Crystal; Symmetry; Case; Method; Remark; Result
diamond-cubic germanium; -; defect pair of substitutional C and substitutional S (C_Ge–S_Ge), at the measured lattice, charge 0, C3v symmetry, local vibrational mode: the highest of 2, 2-fold degenerate; PBEsol; -; harmonic vibrational frequency (64-site supercell, single k-point) 678 cm^-1
MgO; Fm-3m; Li on Mg's site next to Sc on Mg's site, charge +1, spin 1/2, about Cs symmetry, nucleus: O with 6 Mg at 2.08 to 2.13 Å, 2.94 Å from the atom with the most spin, mean of 2 alike; PBEsol on HSE06 geometries; HSE06, which gave the structure, may spread the hole too far; "¹⁷O A_iso -0.69 MHz; anisotropic ¹⁷O hyperfine coupling constant b (A∥ = a + 2b) -5.12 MHz; electric quadrupole interaction constant eQV_zz/h of O-17 -0.66 MHz; N↑ − N↓ in the atom's Voronoi cell 0.032 electrons"
Al₂O₃ on (0001)-oriented Al₀.₂₅Ga₀.₇₅N; -; "Al atom (bonded to 4 O at 1.79 to 1.94 Å and 1 Al at 2.46 Å; 1.5 Å from the defect's centre; 2.4 Å into the amorphous Al2O3 from the interface at the Ga face (0001) of Al0.25Ga0.75N) at an O vacancy (charge 0; 2.7 Å into the amorphous Al2O3 from the interface at the Ga face (0001) of Al0.25Ga0.75N) in a stack"; HSE06 ΔSCF; "atoms' shifts narrowly missed their lab check; one small model of the interface; the glass has partly ordered; atoms move off their sites; the frozen core made Al's shifts 12% off in test molecules; includes this model's interface dipole"; ΔE_B(Al 2p) with respect to the mean E_B inside the Al₀.₂₅Ga₀.₇₅N without the defect -0.11 eV
α-cristobalite SiO2(101) with 4.9 Si-H per nm²; -; "surface O atom (bonded to Si, and to O of the adsorbate; 1.3 Å below the adsorbate-free surface's top heavy atom) beside adsorbed atomic O, coverage 0.61 per nm²"; PBEsol ΔSCF on r²SCAN+rVV10 geometries; "its lab check passed, but had no case like this; at best metastable, as a reacted form is lower; a bond of the surface opens; less sure, as electrons probably drifted into a level that the hole pulls down"; "O 1s BE (vs. E_vac of the adsorbate-free surface, one-point calibration to experiment) 538.84 eV; binding energy offset of the oxygen 1s photoemission peak from the substrate's own peak 1.13 eV"
alpha-beryllia; -; F on the O site (F_O), μ_tot(q = 0) = 1 μB, μ_tot(q = -1) = 0 μB; DD-r²SCAN; "one charge is never the lowest (negative U); such barriers missed their lab check, and real ones can be far lower"; "classical barrier to electron trapping by the defect in charge state 0, from configuration-coordinate curves 0.14 eV; Marcus-theory energy barrier to electron capture, initial charge 0 0.03 eV"
surface reaction SiHCl₂_ads → SiHCl_ads + Cl_ads on Ti₅Si₃(0001), Si/Ti termination; -; -; harmonic transition-state theory on r²SCAN+rVV10//rev-vdW-DF2; "the same calculation in rev-vdW-DF2 missed its lab check on barriers; run without spin, with rev-vdW-DF2's change with spin added; the program warned about an electronic state; no saddle was found on the path"; "log₁₀ of the forward rate constant k_f (s⁻¹) at 200 °C 8.7; log₁₀ of the forward rate constant k_f (s⁻¹) at 300 °C 9.7; log₁₀ of the forward rate constant k_f (s⁻¹) at 400 °C 10.5; log10 of the reverse reaction rate per site in s⁻¹ at unit coverages and 300 °C -1.5"
scission of surface-bound CCHCHCHCC into surface-bound CCHCHCHC and a carbon adatom on Pt(111); -; -; RPBE//rev-vdW-DF2; -; transition-state energy relative to the adsorbed reactant 1.28 eV
Ga₂O₃ (amorphous); -; "Ga atom (neighbours O at 1.84, 1.89, 1.94, 2.00 and 2.05 Å; nearest metal Ga at 3.04 Å; 2.52 Å from the defect) at interstitial H (charge +1; as a hydroxyl; nearest metals Ga at 2.4 Å, Ga at 2.5 Å, Ga at 3.0 Å, Ga at 3.1 Å and Ga at 3.2 Å)"; HSE06 ΔSCF on r²SCAN geometries; "not checked against measurements; a learned potential made the glass; without the cell's charged background, about 0.2 eV higher per unit of positive charge"; Ga 2p binding energy relative to the average for gallium in the defect-free film 0.44 eV
a single Ge adatom on W(110); -; -; RPBE; the same calculation in r2SCAN+rVV10 missed its lab check on barriers; lowest hopping diffusion barrier 0.586 eV
cubic cadmium(II) sulfide (CdS); F4̄3m; under (111)[11̄0] shear, all other stress components relaxed; r2SCAN; -; "strain energy at 21% shear strain 36.9 meV/atom; strain energy at 24.5% shear strain 48.5 meV/atom; strain energy at 28% shear strain 61.0 meV/atom; strain energy at 31.5% shear strain 74.2 meV/atom; strain energy at 35% shear strain 87.5 meV/atom; strain energy at 36.8% shear strain 94.0 meV/atom"
gas-phase dissociative electron attachment e⁻ + ZrCl3(hfac) → ZrCl3⁻ + hfac; -; hfac: hexafluoroacetylacetonato; ωB97M-V//ωB97X-D3(BJ); "not checked against measurements; a ground state's spin is unsure"; thermodynamic energy threshold E_thr at 0 K 3.64 eV
single F atom inserted into amorphous Ta₃₆Si₁₄N₅₀; -; avg. across cells; r2SCAN; "not checked against measurements; a cell of the glass isn't fully settled; a most stable site has a host atom moved to another place, and a lower one may have been missed; a learned potential made the glass"; zero-point correction to the solution energy at the most stable site from F₂ gas 0.03 eV
amorphous Ga-Zn mixed oxide with a molar Ga-to-Zn ratio of 5:1; -; "Ga atom (bonded to 4 O; 3.82 Å from the defect) at an O vacancy holding two H (charge 0; as two H on metals; the missing O was bonded to 3 Ga; nearest metals Ga at 1.7 Å, Ga at 1.9 Å, Ga at 2.3 Å, Ga at 3.3 Å and Ga at 3.4 Å)"; r2SCAN; "not checked against measurements; a learned potential made the glass; with the core hole its sign may differ"; "initial-state ΔBE(Ga 1s) vs. the Ga mean in the defect-free film 0.26 eV; initial-state Ga 1s core-level shift (CLS) from the same atom's binding energy in the pristine structure -0.01 eV"
orthorhombic (Pca2_1) Hf₀.₅Zr₀.₅O₂(001) ferroelectric capacitor with Mo(110) electrodes at zero bias; -; 8 cation planes thick, ordered alloy, bcc Mo strained to fit the film, abrupt single-domain model, polarization counted from cubic fluorite, with Hf in place of all the outermost cations at its top interface, polarized away from the top interface, at the interface that the polarization points away from; r²SCAN+rVV10; not checked against measurements; "number of contacts per unit area between film O and electrode Mo atoms 18.9 per nm²; shortest contact distance between film O and electrode Mo atoms 2.06 Å; mean separation of film O and electrode Mo atoms in contact across the interface 2.19 Å; number of contacts per unit area between film Hf and electrode Mo atoms 27.8 per nm²; shortest contact distance between film Hf and electrode Mo atoms 2.93 Å; mean separation of film Hf and electrode Mo atoms in contact across the interface 3.43 Å"
pristine Ir(111); -; band of the symmetric B-F stretch of F bonded to B (one mode per cell) at the reacting site before the step F* + BF2* → BF3 (earlier: BF3 dissociates at its bond to F), 1.0 nm² per periodic cell; rev-vdW-DF2; such values missed their lab check in r2SCAN+rVV10; vibrational frequency in the harmonic approximation 1075 cm^-1
gas-phase oxidative addition Rh(C₂H₄)₂(acac) + SiH₂Cl₂ → Rh(SiH₂Cl)(C₂H₄)₂(acac)Cl; -; acac: acetylacetonate; transition-state theory with Eckart tunneling on ωB97M-V//ωB97X-D3(BJ); "this method missed its lab check on rates; part of the path wasn't followed, so the barrier may be higher; may be far slower at low pressure"; "log₁₀[k_∞(100 °C)/(cm³ molec⁻¹ s⁻¹)] -25.5; log₁₀[k_∞(200 °C)/(cm³ molec⁻¹ s⁻¹)] -23.4; log₁₀[k_∞(300 °C)/(cm³ molec⁻¹ s⁻¹)] -21.9; log₁₀[k_∞(400 °C)/(cm³ molec⁻¹ s⁻¹)] -20.9"
4H-silicon carbide; -; defect pair of Al on the Si site and the O interstitial (Al_Si–Oᵢ), most stable geometry for each charge state; r2SCAN; not checked against measurements; "relaxation volume in charge state 0 13.1 Å³; formation energy sensitivity to equibiaxial tensile strain in the (001) plane for the defect with charge 0, ∂E_form/∂ε -288 meV/%; rate of change of the formation energy with uniaxial-stress tensile strain along [100], q = 0, lowest value over orientations -140 meV/%; dE_f/dε for uniaxial stress ∥ [100] (ε > 0 in tension, q = 0, max. over orientations) -67 meV/%"
amorphous Si₃N₄ slab bearing 4.3 NH₂ and 4.3 NH per square nanometer of surface; -; band of the symmetric N-H stretch of NH2 bonded to Si (2 modes per cell) at the reacting site before the step N-H* + SiMe3(NMe2) → N-SiMe3* + HNMe2, 1.2 nm² per periodic cell; PBEsol; one small patch, and a learned potential made the glass; average length of the bonds undergoing the stretching vibration 1.024 Å
amorphous Ga-Zn oxide (Ga:Zn = 1:5); -; "Zn atom (bonded to 3 O; to 4 O without the defect; 2.75 Å from the defect) at an O vacancy (charge 0; the missing O was bonded to 1 Ga and 3 Zn; nearest metals Ga at 1.6 Å, Zn at 1.7 Å, Zn at 2.6 Å, Zn at 2.8 Å and Ga at 3.2 Å)"; HSE06 on r²SCAN geometries; "such values missed their lab check; a learned potential made the glass"; zinc-67 quadrupolar coupling C_Q 59.6 MHz
NH₃-assisted hydrolysis of the B-O bond in B(OH)F-OSi(OH)₃ (a borosilicate glass cluster model) in aqueous solution; -; 3 extra explicit H2O, [etchant] = 1 M, associative pathway; ωB97M-V/SMD//B3LYP-D4; this method missed its lab check; E_elec(PC) rel. to isolated reactants -65.7 kJ/mol
second transition state in the aqueous cleavage of the Si-O bond of Si(OH)3-OH by OH⁻; -; "4 further explicit waters, etchant at 1 mol/L, associative path; at this point: Si-O breaks"; ωB97M-V/SMD//B3LYP-D4; -; "Wiberg index of the scissile Si–O bond to the leaving group 0.22; IAO atomic charge at the Si centre 1.89 e; net atomic charge of the leaving O from IAO population analysis -0.90 e"
hexagonal lanthanum(III) oxide; -; Sb on the La site (Sb_La), μ_tot(q = 0) = 0 μB, μ_tot(q = -1) = 1 μB; HISS; "one charge is never the lowest (negative U); from an extrapolated curve; such values missed their lab check"; "E(q = -1, R_eq of q = 0) − E(q = -1, R_eq of q = -1) 2.04 eV; dimensionless Huang–Rhys coupling constant S for the defect relaxing in charge state -1 from its charge 0 geometry 96"
a-InGaZnO (In:Ga:Zn = 4:1:1); -; In atom (bonded to 6 O at 2.08 to 2.61 Å), quenched, defect-free, sample ID 7; r²SCAN with semicore states; "such values missed their lab check, which had only other elements; a learned potential made the glass"; ¹¹⁵In NQCC (C_Q) 288 MHz
Si₄O₅N₂ on (001) silicon; -; "added S atom (bonded to 1 H at 1.33 Å and 1 Si at 2.13 Å with an angle of 93°; 0.4 Å into the amorphous Si4O5N2 from the interface) at a Si dangling bond (backed by three Si, a model of the Pb1 centre) with added SH (charge 0; 0.4 Å into the Si from the interface) in a stack"; HSE06 ΔSCF; "atoms' shifts narrowly missed their lab check; one small model of the interface"; Si-VBM-referenced S 2p3/2 binding energy E_b with single-line calibration to experiment 161.45 eV